With ωB97M-V/SMD//B3LYP-D4, we obtain for the fourth transition state in the aqueous cleavage of the Zr-O bond of Zr(OH)3-OZr(OH)3 (a cluster model of ZrO2) by HO2⁻ (keeping its O-O bond) (3 further explicit waters, etchant at 1 mol/L, a path on which the metal first binds the new group; at this point: Zr-O breaks) a Zr-O Wiberg bond order (bond to the leaving group) of 0.05, an intrinsic atomic orbital charge on the central Zr of 1.70 e and an intrinsic atomic orbital charge on the leaving O of -0.86 e.